crystal & symmetry & system & method & result \\
\hline
zinc-blende boron phosphide & F-43m & N_i defect & r²SCAN & distance between N and its nearest neighbor B in the -1 charge state 1.39 angstrom \\
boron carbide & Cm & N_i defect & HSE & distance between N and its nearest neighbor B in the 0 charge state 1.39 angstrom; distance between N and its nearest neighbor B in the -1 charge state 1.38 angstrom \\